DFT results

rev-vdW-DF2 predicts that intermetallic TaPt2Ni in #139 has a density of states within about 0.2 eV of the Fermi level of 0.426 states/eV per atom and a mean Fermi velocity of 4.780 10⁵ m/s.
MACE-MPA-0 (machine-learned potential) predicts that PtCu2Al in F-43m has a formation energy of -0.47 eV/atom.
DFT (LDA) gives strontium silver gold oxide (Sr2AgAuO4) in #12 (+1% biaxial strain in the (100) plane) an energy relative to the unstrained cell of 1.323 meV/atom and a mean in-plane stress, positive in tension of 1.436 GPa.
DFT-PBEsol predicts that Li9NSe3 in Pm-3m (on the lattice of Li9NS3) has a mean distance to the nearest neighbour of 2.180 Å and a mean distance from the Se site to its 10 nearest neighbours of 2.545 Å.